Calculated properties

When Na2Li2CrO4 [Cmcm] is calculated with PBE+U, the net moment is 0.22 μB per atom.
When rhombohedral InGaZnO₄ [R3m, rhombohedral] (biaxial ε∥ = +1.6%, (0001) plane) is calculated with GGA-PBE, the strain normal to the (0001) plane is -1.522 %.
When orthorhombic Nb₂MoVO₈ [Cmm2, orthorhombic] is calculated with PET-OMat-S (machine-learned potential) (remark: not the ground state; doubtful: it relaxed to a cell whose proportions differ from the given one's by over 8%), the shear modulus (Hill average) is 74.01 GPa and the Young's modulus (Hill average) is 197.1 GPa.
When trigonal Ta₄NbVC₂N₄ [P3m1, trigonal] is calculated with rSCAN, the calculated band gap is 0.00 eV.
When brookite TiO2 [Pbca] is calculated with PW91, the calculated smallest direct gap is 2.280 eV. In the lab, it shows a band gap of 3.2 eV (brookite).
When tetragonal Ni₂NH [P4̄m2, tetragonal] (P = 8 GPa) is calculated with GGA-PBE (remark: doubtful), the density of states within about 0.2 eV of the Fermi level is 0.289 states/eV per atom.
We ran SevenNet-0 (machine-learned potential) on TaNb2C3 [Cm] and found that its energy of formation is -0.48 eV per atom.
We ran MACE-MPA-0 (machine-learned potential) on rhombohedral NbReS₂Se₂ [R3m, rhombohedral] (remark: doubtful: it includes the strain energy of another functional's geometry) and found that its energy of formation is -0.53 eV per atom.